Calculated properties

We ran DD-RSH-CAM on In_{Mg} in ordered Mg0.125Zn0.875Se (F-43m) (chemically ordered alloy) and found that its nearest-neighbour distance d_NN of In (neighbour: Se), charge +1 is 2.55 angstrom and its distance of the In atom from the lattice site, charge +1 is 0.02 angstrom.